First-principles data

| crystal | symmetry | observed | functional | result |
|---|---|---|---|---|
| WO3 | Cmcm | WO3 (P21/c): electronic permittivity = 5 (300 K) | DFT (r2SCAN) | optical permittivity ε_opt 5.16 |
| Rb2UO4 | I4/mmm | - | DFT (r2SCAN) | optical permittivity ε_opt 3.62; lowest optical phonon frequency at Γ 78 cm^-1; highest zone-centre vibrational frequency including the LO shift 766 cm^-1; ω_min of the polar optical modes 90 cm^-1; zero-frequency birefringence 1.18 |
| Ba5O4(O2) | Cm | - | DFT (r2SCAN) | optical permittivity ε_opt 3.85; lowest optical phonon frequency at Γ 61 cm^-1; highest zone-centre vibrational frequency including the LO shift 934 cm^-1; average polar-mode frequency ⟨ω⟩ 109 cm^-1 |
| rhombohedral LiNbO3 | R3c | electronic permittivity = 4.5 (single crystal, at 1060 nm, square of refractive index at 1.06 um) | hybrid DFT (HSE06) | optical permittivity ε_opt 4.53; lowest optical phonon frequency at Γ 153 cm^-1; highest zone-centre vibrational frequency including the LO shift 915 cm^-1 |
| BiTiSbO6 | P-31c | - | DFT (r2SCAN) | optical permittivity ε_opt 5.42; lowest optical phonon frequency 35 cm^-1; highest zone-centre vibrational frequency including the LO shift 705 cm^-1 |
| LiBF4 | P3_121 | - | DFT (r2SCAN) | optical permittivity ε_opt 1.68; lowest optical phonon frequency 32 cm^-1; highest zone-centre vibrational frequency including the LO shift 1162 cm^-1; Pekar factor 1/ε∞ − 1/ε_0 0.320 |
| AgInS2 | R-3m | - | DFT (r2SCAN) | optical permittivity ε_opt 9.76 |
| LiLuTe2 | R-3m | - | DFT (r2SCAN) | optical permittivity ε_opt 7.54 |
| LiTlCl4 | I-4 | - | DFT (r2SCAN) | optical permittivity ε_opt 3.14 |
| Na3BO3 | P2_1/c | - | DFT (r2SCAN) | optical permittivity ε_opt 2.34; lowest optical phonon frequency 68 cm^-1; highest zone-centre vibrational frequency including the LO shift 1313 cm^-1; Pekar factor 1/ε∞ − 1/ε_0 0.259 |
| PbAu2(CN)4 | I4/mmm | - | DFT (r2SCAN) | optical permittivity ε_opt 5.44 |
| RbLiPb2Te3 | P-6m2 | - | DFT (r2SCAN) | optical permittivity ε_opt 8.50 |
| Na2CuP | Cmcm | - | DFT (r2SCAN) | optical permittivity ε_opt 8.74; lowest optical phonon frequency 108 cm^-1; highest zone-centre vibrational frequency including the LO shift 396 cm^-1; Na vibrational wavenumber (in phase with its own images) 158 cm^-1 |
| LiCaP | P6_3/mmc | - | DFT (r2SCAN) | optical permittivity ε_opt 7.45 |
| Ag3Pb2Mg2F11 | P-1 | - | DFT (r2SCAN) | optical permittivity ε_opt 3.19; lowest optical phonon frequency at Γ 30 cm^-1; highest zone-centre vibrational frequency including the LO shift 537 cm^-1; Pekar factor 1/ε∞ − 1/ε_0 0.272 |
| NaGaS2 | Pna21 | - | DFT (r2SCAN) | optical permittivity ε_opt 4.23; lowest optical phonon frequency 66 cm^-1; highest zone-centre vibrational frequency including the LO shift 415 cm^-1; Na vibrational wavenumber (in phase with its own images) 165 cm^-1 |